First-principles data

DFT-r2SCAN predicts that a tetragonal MgCu2SiS4(100) slab [I-42m, no. 121] (d_slab = 13.4 Å) has an electron affinity of 4.37 eV.
DFT-r2SCAN predicts that a hexagonal Y2LuScO6(11-20) slab [P-6m2, no. 187] (d_slab = 3.6 Å) has an electron affinity of 1.82 eV.
DFT-r2SCAN gives a two-dimensional structure of HfS2Br2 an electron affinity of 4.22 eV.
EV93 gives the (10-11) surface of alpha-quartz GeO2 [P3121] (3.4 Å film) an electron affinity of 5.41 eV.
r²SCAN+rVV10 predicts that a tetragonal indium(III) arsenate(110) slab [I41/amd, no. 141] (d_slab = 9.7 Å) has an electron affinity of 5.71 eV.
DFT-HSE06 predicts that the (100) surface of HCdOF [Pmn21] (12.1 Å film) has an electron affinity of 3.53 eV.
DFT (LDA) predicts that a sheet of Hf2SnSe6 has an electron affinity of 6.03 eV.
HISS predicts that a tetragonal MgAg2GeSe4(100) slab [I-4, no. 82] (d_slab = 5.9 Å) has an electron affinity of 3.46 eV.
DFT-PBEsol gives a monoclinic ZrNbNO3(100) slab [P21, no. 4] (d_slab = 14.9 Å) (remark: doubtful: the cell isn't fully relaxed) an electron affinity of 4.45 eV.
N12 predicts that an orthorhombic Zn5S3Se2(100) slab [Imm2, no. 44] (d_slab = 5.8 Å) has an electron affinity of 3.25 eV.
DFT-HSE06 gives a rhombohedral Pb2CdSnTe4(11-20) slab [R3m, no. 160] (d_slab = 4.5 Å) an electron affinity of 3.64 eV.
DFT-HSE06 predicts that the (100) surface of MgC2 [P42/mnm] (3.9 Å film) has an electron affinity of 2.93 eV.